{"compound": "reaction NiCp2(g) + 43/2 O3(g) → Ni(s) + 10 CO2(g) + 7/2 H2(g) + 43/2 O2(g) + 3/2 H2O(g)", "method": "optB88-vdW//rev-vdW-DF2", "remark": "this method missed its lab check, putting depositions too far uphill", "reaction energy (electronic) [eV]": -74.75, "reaction free energy ΔG(T = 200 °C, p_i = 1 bar for each gas) [eV]": -84.09, "reaction free energy ΔG(T = 300 °C, p_i = 1 bar for each gas) [eV]": -86.01, "reaction free energy ΔG(T = 400 °C, p_i = 1 bar for each gas) [eV]": -87.89}
{"compound": "amorphous In-Ga-Zn-O (In:Ga:Zn = 1:3:6)", "system": "O atom (neighbours Zn at 2.06 Å (which has 4 O), Zn at 2.08 Å (5 O), In at 2.11 Å (5 O), In at 2.14 Å (4 O); 2.78 Å from the defect) at an O vacancy holding one H (charge 0; as H on metal; the missing O was bonded to 3 In and 1 Zn; nearest metals Zn at 2.3 Å, In at 2.3 Å, In at 2.3 Å, In at 2.6 Å and In at 3.0 Å)", "method": "LAK on r²SCAN geometries", "remark": "a learned potential made the glass; it may ionize in a larger cell; this form is never the stable one in HSE06", "integrated s spin density within the atom's PAW sphere [electrons]": 0.007, "p spin population ρ_p inside the atom's PAW sphere [electrons]": 0.046}
{"compound": "rutile SnO2", "system": "pair made of zinc replacing tin and zinc replacing tin (ZnSn–ZnSn), charge -3, spin 1/2, about Cs symmetry, nucleus: Sn with 6 O at 2.00 to 2.10 Å, 2.1 Å from the atom with the most spin", "method": "DD-PBE0 on HSE06 geometries", "Voronoi spin population of the atom [electrons]": -0.006}
{"compound": "gaseous dmp", "system": "name: 3-dimethylaminopropyl radical", "method": "binary-encounter-Bethe (BEB) theory on G0W0 levels//ωB97X-D3(BJ)", "remark": "not checked against measurements", "total electron-impact ionization cross section at 10 eV [Å²]": 0.388, "total electron-impact ionization cross section at 12 eV [Å²]": 0.895, "total electron-impact ionization cross section at 15 eV [Å²]": 2.41, "total electron-impact ionization cross section at 20 eV [Å²]": 6.15, "total electron-impact ionization cross section at 30 eV [Å²]": 11.8, "total electron-impact ionization cross section at 50 eV [Å²]": 16.4}